First-principles data

compound	symmetry	case	functional	remark	enthalpy of formation [eV atom⁻¹]
La2Cu2O5	P42/m	-	MACE-MPA-0 (machine-learned potential)	-	-2.30
RbBaRhF6	F-43m	-	WC	-	-2.61
KMg4Sb3	R-3m	-	hybrid DFT (HSE06)	-	-0.56
Ta2RuCo3	R-3m	-	SCAN	doubtful: it includes the strain energy of another functional's geometry	-0.09
AgAlGeSe4	I-4	-	WC	-	-0.44
Al6N3As2Sb	Cm	-	SOGGA	doubtful: it includes the strain energy of another functional's geometry	-0.50
SrMgCr2O8	I-4m2	-	hybrid DFT (HSE06)	-	-1.97
BaZnCdGa2	Imm2	-	DFT-PBEsol	-	-0.35
ordered GaTe0.5Se0.5	P-6m2	-	MACE-MPA-0+D3(BJ) (machine-learned potential)	-	-0.45
Mg2AgO6I	R3	R3 order with 88% unlike pairs	DFT-PBEsol	-	-1.39
Mo3Al4	I4/mmm	-	DFT (r2SCAN)	-	-0.20
YGa6As7	R3m	-	PET-OMat-S+D3(BJ) (machine-learned potential)	-	-0.34
Hf3Ti3Ge2Si	P-62m	-	PET-OMat-S (machine-learned potential)	-	-0.71
Ba2CaNb3O9	P-3m1	-	MACE-MPA-0 (machine-learned potential)	-	-2.87
Hf2FeIn	P4/mmm	-	DFT (r2SCAN)	doubtful: it relaxed to a cell whose proportions differ from the given one's by over 8%	-0.20
V2CoGa	Immm	-	PET-OMat-S (machine-learned potential)	-	-0.22
AuC2N3	Cmcm	-	r2SCAN+D3(BJ)	-	0.39
Al2Ge2Te7	C2/m	-	DFT (r2SCAN)	doubtful: it includes the strain energy of another functional's geometry	-0.04
Nb2Re2S5Te3	P3m1	-	DFT (LDA)	doubtful: it includes the strain energy of another functional's geometry	-0.63
Ti3ZrS3Se5	Cm	-	rev-vdW-DF2	-	-1.31
In2NiAu3Sn3	P3m1	-	PET-OMat-S (machine-learned potential)	-	-0.09
Ta3In2Se6	R32	-	hybrid DFT (HSE06)	-	-0.82
Fe3Sn	Pm-3n	-	PET-OMat-S (machine-learned potential)	-	0.09
La2NiHgO6	R-3	-	DFT (r2SCAN)	-	-2.23